monoclinic BiMn2Na3O6 (C2), +2.25% (001) biaxial strain by MACE-MPA-0 (machine-learned potential) -> cell volume per atom 13.4 Å3/atom
tetragonal Al4RhScSn (P4/mmm), +0.5% (100) biaxial strain by r²SCAN+SOC -> average DOS within approximately ±0.2 eV of the Fermi level 0.300 states/eV per atom
cubic MnPd2Zn (Fm-3m) by MACE-MPA-0 (machine-learned potential) -> cell volume per atom 14.7 Å3/atom
Li14Mn2O9 (P-3), +3% biaxial strain in the (0001) plane by PBEsol+U -> net magnetization 0.40 Bohr magnetons per atom
cubic IrS2 (Pa-3) by HSE -> average DOS within approximately ±0.4 eV of the Fermi level 0.577 states/eV per atom, shear modulus (VRH average) 98.83 GPa, E_Hill 253.2 GPa, c11 316.4 GPa, c12 131.2 GPa, c44 103.2 GPa
KAlSeTe (P2221) by HSE -> formation energy -1.07 eV/atom
rhombohedral Ca2ReRh3 (R-3m) by DFT-LDA -> calculated band gap E_g 0.00 eV
monoclinic AlGaIn2P3Sb (Pm), +0.8% (001) biaxial strain by GGA-PBEsol -> cell volume per atom 25.1 Å3/atom
trigonal Al3AsInSb3 (P3m1) by MACE-MPA-0 (machine-learned potential) (remark: without LO-TO splitting) -> top zone-centre optical mode 311 cm⁻¹
MnN (I4/mmm) by r²SCAN -> cell volume per atom 9.2 Å3/atom
Sr2CaNBi (P4/mmm) by SevenNet-0+D3(BJ) (machine-learned potential) -> Debye temperature from elastic constants 240.9 K
monoclinic HfSe8VZr2 (P2/m) by rev-vdW-DF2 -> average DOS within approximately ±0.4 eV of the Fermi level 0.372 states/eV per atom, spin polarization around the Fermi energy 58.66 %, maximum site-projected spin moment 1.251 Bohr magnetons
Pt2CoAl2 (I4/mmm) by HSE -> formation energy -0.83 eV/atom
tetragonal Co4Mn3Pt (P-4m2) by SevenNet-0 (machine-learned potential) -> lowest zone-centre optic mode frequency (negative when imaginary) 68.40 cm⁻¹
tetragonal CaK2O7Ta2 (I4/mmm) by GGA-PBEsol -> formation energy -2.80 eV/atom
In5AlP6 (Pm) by PET-MAD-S 1.6 (machine-learned potential) -> incompressibility 67 GPa